Computed values

[r2SCAN meta-GGA] CaCrO4 in I41/amd, at 300 K: lattice thermal conductivity within one 100 nm grain (a) = 3.7 W/(m K), lattice thermal conductivity within one 100 nm grain (b) = 3.7 W/(m K), lattice thermal conductivity within one 100 nm grain (c) = 5.0 W/(m K)
[r2SCAN meta-GGA] monoclinic BeSnAsP in Cc, at T = 300 K: lattice thermal conductivity within one 100 nm grain (a) = 8.0 W/(m K), lattice thermal conductivity within one 100 nm grain (b) = 7.3 W/(m K), lattice thermal conductivity within one 100 nm grain (c) = 7.9 W/(m K)
[r2SCAN+rVV10] orthorhombic Ba₂Ge₂Se₅ in Pnma, at T = 600 K: lattice thermal conductivity within one 100 nm grain (a) = 0.51 W/(m K), lattice thermal conductivity within one 100 nm grain (b) = 0.47 W/(m K), lattice thermal conductivity within one 100 nm grain (c) = 0.49 W/(m K)
[r2SCAN meta-GGA] monoclinic RbGdW₂O₈ in C2/c, at T = 600 K: lattice thermal conductivity within one 100 nm grain (a) = 1.5 W/(m K), lattice thermal conductivity within one 100 nm grain (b) = 1.2 W/(m K), lattice thermal conductivity within one 100 nm grain (c) = 1.9 W/(m K)